We ran hybrid DFT (HSE06) on CsLiMn2Sb2 (#107) and found that its computed band-gap energy is 1.19 eV.